gaseous Ga(MeCp), name: (methylcyclopentadienyl)gallium by G0W0@ωB97X-D3(BJ)//ωB97X-D3(BJ) (remark: not checked against measurements) -> binding energy of occupied level 2 (counted from the highest, with levels of like energy grouped) 8.8 eV, binding energy of occupied level 3 (counted from the highest, with levels of like energy grouped) 8.9 eV, binding energy of occupied level 4 (counted from the highest, with levels of like energy grouped) 12.5 eV, binding energy of occupied level 5 (counted from the highest, with levels of like energy grouped) 12.8 eV, binding energy of occupied level 6 (counted from the highest, with levels of like energy grouped) 13.4 eV, binding energy of occupied level 7 (counted from the highest, with levels of like energy grouped) 13.9 eV
gaseous SbH2(OiPr), name: dihydrido(isopropoxo)antimony by G0W0@ωB97X-D3(BJ)//ωB97X-D3(BJ) (remark: not checked against measurements) -> binding energy of occupied level 2 (counted from the highest, with levels of like energy grouped) 10.1 eV, binding energy of occupied level 3 (counted from the highest, with levels of like energy grouped) 10.9 eV, binding energy of occupied level 4 (counted from the highest, with levels of like energy grouped) 12.2 eV, binding energy of occupied level 5 (counted from the highest, with levels of like energy grouped) 12.8 eV, binding energy of occupied level 6 (counted from the highest, with levels of like energy grouped) 13.2 eV, binding energy of occupied level 7 (counted from the highest, with levels of like energy grouped) 13.3 eV
gaseous InH2(SMe), name: dihydrido(methanethiolato)indium by G0W0@ωB97X-D3(BJ)//ωB97X-D3(BJ) (remark: not checked against measurements) -> binding energy of occupied level 2 (counted from the highest, with levels of like energy grouped) 9.8 eV, binding energy of occupied level 3 (counted from the highest, with levels of like energy grouped) 10.9 eV, binding energy of occupied level 4 (counted from the highest, with levels of like energy grouped) 12.4 eV, binding energy of occupied level 5 (counted from the highest, with levels of like energy grouped) 14.1 eV, binding energy of occupied level 6 (counted from the highest, with levels of like energy grouped) 14.9 eV, binding energy of occupied level 7 (counted from the highest, with levels of like energy grouped) 15.2 eV
gaseous SbH2Cl, name: chlorodihydridoantimony by G0W0@ωB97X-D3(BJ)//ωB97X-D3(BJ) (remark: not checked against measurements) -> binding energy of occupied level 2 (counted from the highest, with levels of like energy grouped) 11.4 eV, binding energy of occupied level 3 (counted from the highest, with levels of like energy grouped) 12.1 eV, binding energy of occupied level 4 (counted from the highest, with levels of like energy grouped) 13.2 eV, binding energy of occupied level 5 (counted from the highest, with levels of like energy grouped) 13.2 eV, binding energy of occupied level 6 (counted from the highest, with levels of like energy grouped) 18.8 eV, binding energy of occupied level 7 (counted from the highest, with levels of like energy grouped) 24.9 eV
gaseous SnCl2(OH)2, name: dichlorodihydroxotin by G0W0@ωB97X-D3(BJ)//ωB97X-D3(BJ) (remark: not checked against measurements) -> binding energy of occupied level 2 (counted from the highest, with levels of like energy grouped) 12.4 eV, binding energy of occupied level 3 (counted from the highest, with levels of like energy grouped) 12.7 eV, binding energy of occupied level 4 (counted from the highest, with levels of like energy grouped) 13.4 eV, binding energy of occupied level 5 (counted from the highest, with levels of like energy grouped) 13.7 eV, binding energy of occupied level 6 (counted from the highest, with levels of like energy grouped) 14.3 eV, binding energy of occupied level 7 (counted from the highest, with levels of like energy grouped) 16.0 eV
gaseous SnH2I2, name: dihydridodiiodotin by G0W0@ωB97X-D3(BJ)//ωB97X-D3(BJ) (remark: not checked against measurements) -> binding energy of occupied level 2 (counted from the highest, with levels of like energy grouped) 10.1 eV, binding energy of occupied level 3 (counted from the highest, with levels of like energy grouped) 11.6 eV, binding energy of occupied level 4 (counted from the highest, with levels of like energy grouped) 12.0 eV, binding energy of occupied level 5 (counted from the highest, with levels of like energy grouped) 12.9 eV, binding energy of occupied level 6 (counted from the highest, with levels of like energy grouped) 17.0 eV, binding energy of occupied level 7 (counted from the highest, with levels of like energy grouped) 21.1 eV
gaseous LiMe, name: methyllithium by G0W0@ωB97X-D3(BJ)//ωB97X-D3(BJ) (remark: not checked against measurements) -> binding energy of occupied level 2 (counted from the highest, with levels of like energy grouped) 11.7 eV, binding energy of occupied level 3 (counted from the highest, with levels of like energy grouped) 19.6 eV